Computed values

Holes in the valence band of platinum(II) oxide (P4_2/mmc) was studied in r2SCAN + SOC (remark: The undoped crystal's own electrons and holes change the coefficient by 10 μV/K or more up to 10²⁰ per cm³ at 300 K, up to 10²¹ at 600 K and up to 10²¹ at 900 K, and the second set's often at heavier doping and lower temperature too. Those values hang on the overlap, and on giving electrons and holes the same relaxation time. r2SCAN can close a real gap), where its maximum power factor divided by relaxation time at room temperature with a Seebeck coefficient magnitude of at least 100 μV/K equals 15 ×10¹⁰ W/(m K² s).